Calculations on CaLaS2 (P4/mmm) with SevenNet-l3i5 (machine-learned potential) yield a C44 of 16.40 GPa, a Voigt-Reuss-Hill Poisson ratio ν_VRH of 0.314, a polycrystalline P-wave velocity of 5.010 km/s, a polycrystalline transverse sound velocity of 2.611 km/s and a θD^el of 298.9 K. With HSE, we obtain for Sb at the In position (Sb(In)) in orthorhombic perovskite InYO3 (1 in every 8 substituted) a lattice parameter along the a axis of 5.796 Å, a b-axis length of 8.233 Å, a unit-cell edge length c of 5.487 Å, an average distance from the dopant site to its 6 nearest neighbors of 2.251 Å and a relative change in volume per atom of 1.647 %. With WC, we obtain for the (010) surface of WPt3Ni (C2/c) (13.7 Å film) a workfunction of 5.04 eV. With DD-RSH-CAM, we obtain for S substituting for Se in MgIn2Se4 (I-42m) (5% S) (remark: doubtful: the k-mesh, or the interpolation on it, may be too coarse) a theoretical largest energy gap near the Fermi level of 2.495 eV and a theoretical energy gap between occupied and unoccupied states of 2.495 eV.